GGA-PBE predicts that Co4Fe7Ni3 [P4/mmm, #123] has a magnetic moment of 1.98 Bohr magnetons per atom.